Calculated properties

| Formula | Space group | System | Functional | Remark | Formation energy [eV/atom] |
|---|---|---|---|---|---|
| VTiSi2 | Pmmm | - | PET-OMat-S (machine-learned potential) | - | -0.41 |
| Be$_2$S$_4$SeZn$_3$ | R3m | - | PBE | - | -0.81 |
| half-Heusler LuNiSb | F$\bar{4}$3m | - | PBE | - | -0.84 |
| AlLaTe$_3$ | I$\bar{4}$m2 | - | PBE | - | -0.89 |
| NbO$_5$Ta | Pm | - | PBEsol | - | -2.80 |
| orthorhombic As4CoEr2Ni6 | Pmn2_1 | - | PBE | - | -0.64 |
| ordered BaZr$_{0.5}$Ti$_{0.5}$O$_3$ | P4/mmm | initial symmetry Pmm2 | MACE-MPA-0 (machine-learned potential) | - | -3.29 |
| CGeSnV | Pmm2 | - | MACE-MPA-0 (machine-learned potential) | doubtful: it relaxed to a cell whose proportions differ from the given one's by over 8% | 0.45 |
| Sr2BiTaO6 | P4/mmm | - | PBE | doubtful: it includes the strain energy of another functional's geometry | -2.30 |
| Fe$_8$NiO$_{16}$Zn$_3$ | Pmm2 | - | PBE+U | - | -1.70 |
| AlCu$_2$Mo | F$\bar{4}$3m | - | SevenNet-0 (machine-learned potential) | - | 0.03 |
| ScAlO3 | Cm | - | PBEsol | doubtful: it includes the strain energy of another functional's geometry | -3.20 |
| MoN$_2$Ti | P$\bar{6}$m2 | - | PBEsol | - | -1.08 |
| Al$_2$O$_6$ScY | P2$_1$/c | - | SevenNet-l3i5 (machine-learned potential) | - | -3.09 |
| GaGeSbSe$_4$ | I$\bar{4}$m2 | - | PET-OMat-S (machine-learned potential) | - | -0.18 |
| O$_8$SiZr$_3$ | Pmm2 | - | MACE-MPA-0 (machine-learned potential) | - | -3.14 |
| Fe$_7$Ge$_6$Tb$_4$ | Im$\bar{3}$m | - | PBE | - | -0.38 |
| AlB2-type B$_2$W | - | - | BLYP | - | 0.06 |
| ordered Al$_{0.8}$In$_{0.2}$N | R$\bar{3}$m | - | PET-OMat-S (machine-learned potential) | - | -0.87 |
| K$_2$NiO$_7$P$_2$ | P2$_1$2$_1$2 | - | PBE+U | - | -2.49 |
| HgMg$_5$O$_6$ | Cmmm | - | PBEsol | - | -2.26 |
| Sr4Fe9O17 | C2 | - | PBE+U | - | -2.09 |
| SnTe$_2$Zn | P$\bar{6}$m2 | - | LDA | - | -0.11 |
| HfN$_3$TiV | P3m1 | - | PET-OMAD-S (machine-learned potential) | - | -1.66 |